Simulation summary

Within LDA, Cd4SeSTe2 [I-4] (remark: doubtful: it includes the strain energy of another functional's geometry) is found to have a formation energy referenced to the I-42d phases of Cd2SeTe and Cd2STe of 0.550 meV/atom.